Simulation summary

[r2SCAN meta-GGA] Tm4PdTl (space group F-43m), (331) surface: surface energy = 1.21 J/m^2
[r2SCAN meta-GGA] ordered Hf0.125Zr0.875(112) surface (space group Immm): surface energy = 1.82 J/m^2
[r2SCAN meta-GGA] AlVO3(01-12) surface (space group R-3): surface energy = 1.52 J/m^2
[r2SCAN meta-GGA] BaAu4Al4 (space group I4/m), (001) surface: surface energy = 0.93 J/m^2
[r2SCAN meta-GGA] Ba2W2N5 (space group C2/m), (111) surface: surface energy = 0.70 J/m^2
[r2SCAN+rVV10] Al5As3Se3(100) surface (space group Pmm2): surface energy = 0.81 J/m^2
[r2SCAN meta-GGA] NiIr3Si2(101) surface (space group P-4m2), no spin: surface energy = 2.11 J/m^2
[r2SCAN meta-GGA] KLiZn3O4 (space group Cm), (20-1) surface (remark: may be polar): surface energy = 0.72 J/m^2
[r2SCAN+rVV10] stannite Cu2HgGeTe4(001) surface: surface energy = 0.46 J/m^2
[r2SCAN+rVV10] CdInAlSe4(101) surface (space group I-4) (remark: may be polar): surface energy = 0.56 J/m^2
[r2SCAN meta-GGA] Sc3GeN2(10-10) surface (space group P63/mmc): surface energy = 1.38 J/m^2
[r2SCAN meta-GGA] ordered AlSb0.5P0.5(110) surface (space group I-42d): surface energy = 0.79 J/m^2
[r2SCAN meta-GGA] Ca3Sn5(111) surface (space group Cmcm): surface energy = 0.50 J/m^2
[r2SCAN+rVV10] Ga4SbAs3 (space group P-43m), (310) surface: surface energy = 0.90 J/m^2
[r2SCAN+rVV10] AgMg2GaTe4(102) surface (space group I-42m): surface energy = 0.45 J/m^2
[r2SCAN meta-GGA] ScGeO (space group P4/nmm), (101) surface: surface energy = 0.87 J/m^2
[r2SCAN meta-GGA] Tb2RhAl3(01-12) surface (space group R-3m): surface energy = 1.46 J/m^2
[r2SCAN meta-GGA] YFe2Al10(001) surface (space group Cmcm): surface energy = 1.28 J/m^2
[r2SCAN meta-GGA] SrSm2O4(211) surface (space group Fd-3m) (remark: may be polar): surface energy = 1.27 J/m^2
[r2SCAN meta-GGA] Be2SnSiSb4 (space group I-4), (116) surface: surface energy = 0.72 J/m^2
[r2SCAN meta-GGA] Zn2Sn2SbP3 (space group P2221), (011) surface: surface energy = 0.66 J/m^2
[r2SCAN meta-GGA] AgBe2GaS4(110) surface (space group I-42m): surface energy = 0.49 J/m^2
[r2SCAN meta-GGA] SrPbO2 (space group P21/c), (010) surface: surface energy = 0.41 J/m^2
[r2SCAN meta-GGA] Li2CuCoO4(211) surface (space group Imma) (remark: may be polar): surface energy = 1.61 J/m^2
[r2SCAN meta-GGA] ordered In0.25Al0.75As(210) surface (space group P-43m): surface energy = 0.98 J/m^2
[r2SCAN+rVV10] RbH2I3O9(1-10) surface (space group P1): surface energy = 0.40 J/m^2
[r2SCAN meta-GGA] Hf4GaSi(210) surface (space group P4/mcc): surface energy = 2.39 J/m^2
[r2SCAN meta-GGA] Ti8ON3(011) surface (space group Cmmm): surface energy = 2.35 J/m^2
[r2SCAN+U] NaCu3O2 (space group Ibam), (010) surface: surface energy = 0.40 J/m^2
[r2SCAN meta-GGA] BiNiSe(110) surface (space group P213): surface energy = 0.59 J/m^2
[r2SCAN meta-GGA] Sc2SbSe (space group Pmmn), (011) surface: surface energy = 0.84 J/m^2
[r2SCAN+rVV10] YSc3S6(20-1) surface (space group P21/m): surface energy = 0.80 J/m^2